Calculated properties

Cu2TiSn [P4/mmm] / r²SCAN / Cu 3d orbital occupancy per atom: 9.7 / DOS-weighted average of E − EF over occupied Cu 3d states: -3.10 eV / Ti 3d orbital occupancy per atom: 3.1 / DOS-weighted average of E − EF over occupied Ti 3d states: -1.62 eV / Sn 5s orbital occupancy per atom: 1.5 / DOS-weighted average of E − EF over occupied Sn 5s states: -7.97 eV